MgPdBi (F-43m, No. 216)
functional: r2SCAN
remark: metallic, and in good metals electrons carry most of the heat
electronic thermal conductivity by Wiedemann Franz at 300 K: 66 W/(m K)
bulk over shear modulus: 2.87
longitudinal sound speed: 3.71 km/s
transverse sound speed: 1.81 km/s
mean sound speed: 2.03 km/s
Debye temperature: 214 K
minimum lattice thermal conductivity: 0.51 W/(m K)